Simulation summary

Crystal  Symmetry  Method  Energy of formation [eV/atom]
NaLaMgTeO$_6$  P2$_1$/m  r2SCAN meta-GGA  -2.42